Simulation summary

Crystal & System & Functional & Remark & Result \\
\hline
non-crystalline In–Ga–Zn oxide with [In]:[Ga]:[Zn] = 4:1:1 & In atom (bonded to 6 O at 2.11 to 2.32 Å), sample 7, generated by quenching, no defect introduced & r²SCAN with semicore states & such values missed their lab check, which had only other elements; a learned potential made the glass & ¹¹⁵In quadrupole coupling C_Q (eQV_zz/h) 146 MHz \\
Ru(CH3C(CH)C(CH2)CH3) adsorbed on Ru/Si-terminated CsCl-type RuSi(110) precovered with 14.4 Si per nm² & 0.97 nm² surface supercell & optB88-vdW//rev-vdW-DF2 & the same calculation in rev-vdW-DF2 missed its lab check on clean surfaces; the surface itself rearranges; an adsorbed state may be short-lived; it binds differently on the clean surface & change in adsorbate binding energy from the clean surface (positive = weakened, negative = strengthened) -1.36 eV \\
CHCHNCH adsorbed on Al-terminated NiAl(100) & - & rev-vdW-DF2 & - & shortest adsorbate-to-substrate C–Al bond distance 2.11 Å; shortest adsorbate-to-substrate N–Al bond distance 1.95 Å; adsorbate C–H bond length 1.10 Å; intra-adsorbate C–C bond length 1.43 Å; max. C-N bond length (adsorbate) 1.51 Å \\
hydrogenated amorphous silicon carbonitride (SiCN:H) with 21% H (modelled as Si46N32C26H28) & reaction Si-H + H2 → Si-H + H2 of one molecule with one Si-H bond, at one 1.49 Å bond picked as typical, with the attacked Si bonded to 1 H, 2 N and 1 C, and the leaving H to 1 Si & r²SCAN+rVV10 & barely checked against measurements; the glass is a bond-switching model; other bonds change too; this glass's gap and easiest reactions may be those of defects; probably about 0.2 eV too low, to judge by coupled cluster on molecules & transition-state energy relative to the gas-phase molecule and pristine glass 2.50 eV; E_act with respect to the molecule's most favorable state next to the bond 2.65 eV \\